Computed values

Q: What does PBE+D3(BJ) give for ordered AlTe0.5Se0.5 [R3m, rhombohedral]?
A: The lowest optical phonon at the zone centre (negative if imaginary) is 54.45 cm⁻¹.